Computed values

compound & space group & method & refractive index at 589 nm (across c) & refractive index at 589 nm (along c) \\
\hline
Sr2MnAsO6 & I4/m & r²SCAN+U shifted to the HSE06 gap & 2.32 & 2.36 \\
BaHfS3 & R-3c & r²SCAN shifted to the HSE06 gap & 3.16 & 3.27 \\